r²SCAN+rVV10 with HSE06 band edges run on WSi₂(110)/ML GeS junction (remark: the sheet didn't stay whole; this method failed a lab check: a barrier's change between two contacts, against spectra) finished: n-type SBH = 0.899 eV, p-type SBH = 1.50 eV
r²SCAN+rVV10 with HSE06 band edges run on Cd(0001)–HfGeO₄(001) (scheelite structure) interface finished: n-type SBH = 1.21 eV
r²SCAN+rVV10 with HSE06 band edges run on I41md NbP(101) on R-3c CaCO3(21-34) (remark: this method failed a lab check: a barrier's change between two metals on one substrate) finished: n-type SBH = 3.02 eV, p-type SBH = 4.11 eV
r²SCAN+rVV10 with HSE06 band edges run on Fm-3m ZrC(100) on P63/mmc BaAgP(0001) (remark: this method failed a lab check: a barrier's change between two metals on one substrate) finished: n-type SBH = 0.930 eV, p-type SBH = -0.195 eV
r²SCAN+rVV10 with HSE06 band edges run on Fd-3m LaMg2(111) on Pnma LaFeO3(110) (remark: this method failed a lab check: a barrier's change between two metals on one substrate) finished: n-type SBH = 0.880 eV, p-type SBH = 2.78 eV
r²SCAN+rVV10 with HSE06 band edges run on Sn(100)–YVO₄(100) (zircon structure) interface finished: n-type SBH = 0.302 eV
r²SCAN+rVV10 with HSE06 band edges run on B2 NdZn(111)/rhombohedral Sr₂NBr(10-14) contact (remark: this method failed a lab check: a barrier's change between two metals on one substrate; 4f levels left out) finished: n-type SBH = 0.648 eV, p-type SBH = 2.23 eV
r²SCAN+rVV10 with HSE06 band edges run on P63/mmc Cd(0001) on P-3m1 HfSe2(0001) (remark: this method failed a lab check: a barrier's change between two metals on one substrate) finished: n-type SBH = 0.193 eV, p-type SBH = 0.806 eV